Computed values

4H-SiC, Cl-Ga pair (Cl_C–Ga_Si), ground-state structure at each charge state q by HSE06 (remark: not checked against measurements) -> relaxation volume (charge state +2, electron reservoir at the VBM) 13.4 Å^3, relaxation volume (charge state +2, electron reservoir at the CBM) 14.2 Å^3, change in formation energy per unit tensile biaxial strain in the (001) plane for charge state +2 with the Fermi level at the valence band maximum -420 meV/%, strain sensitivity of the defect formation energy under [100] uniaxial tensile stress, signed minimum over orientations (q = +2, Fermi level at VBM) -185 meV/%, max. dE_f/dε over orientations (uniaxial stress ∥ [100], tensile ε > 0, q = +2, E_F = E_VBM) -157 meV/%
diamond cubic Si (Fd-3m), Sb on Si's site next to interstitial Si, in its lowest form at each charge by r2SCAN -> relaxation volume ΔV_rel of the 0 charge state 24.5 Å^3, (dE_f/dε_∥)_min over orientations, (001) biaxial strain, tension positive, q = 0 -301 meV/%, largest (most positive or least negative) strain derivative of the formation energy among defect orientations, (001) biaxial tension, q = 0 40 meV/%, lowest slope of formation energy vs. tensile strain among defect orientations, uniaxial stress along [110], charge 0 -183 meV/%, strain sensitivity of the defect formation energy under [110] uniaxial tensile stress, signed maximum over orientations (q = 0) 25 meV/%
zinc blende GaAs, Se-vacancy pair (Se_As–V_Ga), ground-state structure at each charge state q by HSE06 (remark: the spin is unsure) -> relaxation volume ΔV_rel of the 0 charge state -10.1 Å^3, dE_f/dε for biaxial strain in the (001) plane, tension positive, q = 0 52 meV/%, lowest slope of formation energy vs. tensile strain among defect orientations, uniaxial stress along [110], charge 0 0 meV/%, strain sensitivity of the defect formation energy under [110] uniaxial tensile stress, signed maximum over orientations (q = 0) 52 meV/%
wurtzite AlN (P63mc), C on N's site next to Ga on Al's site, in its lowest form at each charge by DD-r2SCAN (remark: not checked against measurements) -> relaxation volume ΔV_rel of the 0 charge state 5.5 Å^3, dE_f/dε for biaxial strain in the (001) plane, tension positive, q = 0 -160 meV/%, lowest slope of formation energy vs. tensile strain among defect orientations, uniaxial stress along [100], charge 0 -64 meV/%, strain sensitivity of the defect formation energy under [100] uniaxial tensile stress, signed maximum over orientations (q = 0) -52 meV/%
cubic GaP, vanadium interstitial, ground-state configuration along the migration path by PBEsol (remark: not checked against measurements) -> relaxation volume ΔV_rel of the 0 charge state 7.1 Å^3
quartz (SiO2) (#154), S-O pair (S_O–O_i), ground-state structure at each charge state q by DD-r2SCAN (remark: not checked against measurements) -> relaxation volume (charge state +1, electron reservoir at the VBM) 35.4 Å^3, relaxation volume (charge state +1, electron reservoir at the CBM) 56.1 Å^3
corundum (Al2O3), Si-Zn pair (Si_Al–Zn_Al), ground-state structure at each charge state q by DD-r2SCAN (remark: not checked against measurements) -> relaxation volume (charge state +1, electron reservoir at the VBM) 1.3 Å^3, relaxation volume (charge state +1, electron reservoir at the CBM) 9.3 Å^3
monoclinic HfO2 (#14), F-S pair (F_O–S_O), ground-state structure at each charge state q by HSE06 (remark: the pair may not be bound; not checked against measurements) -> relaxation volume (charge state +3, electron reservoir at the VBM) 8.9 Å^3, relaxation volume (charge state +3, electron reservoir at the CBM) 9.1 Å^3, change in formation energy per unit tensile biaxial strain in the (001) plane for charge state +3 with the Fermi level at the valence band maximum -176 meV/%, slope of defect formation energy vs. tensile strain, uniaxial stress along [100], charge +3, Fermi level at the valence band edge 9 meV/%